First-principles data

DFT-PBEsol predicts that ScSbO3 (C2/m) has a formation energy per atom of -2.40 eV/atom. optPBE-vdW gives Pd8Zn (I4/mmm) a formation energy per atom of -0.16 eV/atom. DFT-r2SCAN predicts that LaGaAl3 (I4mm) has a formation energy per atom of -0.47 eV/atom. DFT-r2SCAN gives Zn4STe3 (P3m1) a formation energy per atom of -0.61 eV/atom. LAK gives ordered Y3Sn0.5Si0.5C (Fm-3m) a formation energy per atom of -0.60 eV/atom. DFT-PBEsol gives La2Au3Zn (Pmm2) a formation energy per atom of -0.73 eV/atom. DFT-PBEsol gives In2TaAsO8 (Cmmm) a formation energy per atom of -1.82 eV/atom. r2SCAN+D3(BJ) gives ordered Sr0.5Ca0.5I0.75Br1.25 (Cm) a formation energy per atom of -2.39 eV/atom. DFT-r2SCAN predicts that La2Ru3Co (R-3m) has a formation energy per atom of -0.11 eV/atom. PBEsol+D3 gives CaMgSi (F-43m) a formation energy per atom of -0.38 eV/atom. DFT-HSE06 predicts that Nb3GaC2 (P63/mmc) has a formation energy per atom of -0.72 eV/atom. DFT-PBEsol gives InGaAlBAsN3 (P1) a formation energy per atom of -0.28 eV/atom. r2SCAN-L gives ordered Ga0.375Al0.625As0.5Sb0.5 (R3m) (remark: doubtful: it includes the strain energy of another functional's geometry) a formation energy per atom of -0.34 eV/atom. MS-PBEl gives LaIr2SiAs (I4mm) a formation energy per atom of -0.86 eV/atom. rSCAN gives chalcopyrite AgAlS2 (I-42d) a formation energy per atom of -0.93 eV/atom. r2SCAN+rVV10 predicts that AgCuMgSiTe4 (I-4) has a formation energy per atom of -0.30 eV/atom.